Simulation summary

Zn2PBr (R3m), ultrathin sheet, 2-layer slab / PBE+D3(BJ) (remark: doubtful) / ionization potential: 4.11 eV